Calculated properties

| Crystal | Space group | Case | Theory | Remark | Result |
|---|---|---|---|---|---|
| CH3CC* on Ru(10-11) | - | - | RPBE//rev-vdW-DF2 | the same calculation in rev-vdW-DF2 missed its lab check | formation energy (reference species: CH4(g), H2(g)) 2.80 eV |
| tetragonal P42/nmc Hf0.5Zr0.5O2 with Sn substituting 18.8% of the cations | - | fully relaxed, single Hf13Zr13Sn6O64 SQS | r2SCAN+rVV10 | not checked against measurements | bulk modulus (Voigt–Reuss–Hill average) 152 GPa; shear modulus (Voigt–Reuss–Hill average) 48 GPa |
| the gas-phase silylation MoBr4 + SiH4 → Mo(SiH3)Br3 + HBr | - | - | PBE0-D3(BJ)//ωB97X-D3(BJ) | not checked against measurements | ΔH_r(T = 298 K) 86.8 kJ mol⁻¹ |
| third intermediate in the aqueous cleavage of the Si-N bond of SiF2-NH in the ring SiF2NH(SiH2NH)2 (a cluster model of silicon nitride) by water | - | 3 further explicit waters, in pure water, associative path; at this point: adduct | B3LYP-D4/C-PCM | - | d(Si–N) for the bond to the leaving group 2.019 angstrom; internuclear separation R(Si–O) of the new bond 1.658 angstrom; angle θ between the newly formed bond and the bond to the leaving group (LG) 85 ° |
| RuAl | Pm-3m, no. 221 | suspended (110)-oriented film, 0.63 nm in thickness,, 3 atomic layers thick, top surface covered by an ordered nitrogen overlayer at 7.9 atoms nm⁻², T = 300 K, current ∥ [001], from atomic-sphere projections | DFT (r2SCAN) | - | relative contribution of adsorbed nitrogen to the ballistic conductance 10.2 %; relative contribution of atomic layer 1 from the top (aluminum and ruthenium) to the ballistic conductance 25.2 %; relative contribution of atomic layer 2 from the top (aluminum and ruthenium) to the ballistic conductance 26.5 %; relative contribution of atomic layer 3 from the top (aluminum and ruthenium) to the ballistic conductance 38.1 % |
| breakup of the free negative ion SbH2I⁻ into SbH2 and I⁻ fragments | - | - | ωB97M-V//ωB97X-D3(BJ) | not checked against measurements | dissociation energy D_0 0.43 eV |
| a-In2O3 | - | O atom (bonded to 4 In at 2.08 to 2.27 Å), non-defective cell, melt-quench realization 4 | DFT (r2SCAN) | such values missed their lab check; a learned potential made the glass | NQCC C_Q for ¹⁷O -2.89 MHz; electric-field-gradient (EFG) asymmetry η 0.61 |
| gas-phase reaction Zr(CF3)(NMe2)3 → Zr(CF3)(NMe2)2 + NMe2 | - | - | ωB97M(2)//PBE0-D3(BJ) | not checked against measurements; a species has a lower, rearranged form | reaction enthalpy for bond cleavage at 298 K 389.4 kJ mol⁻¹ |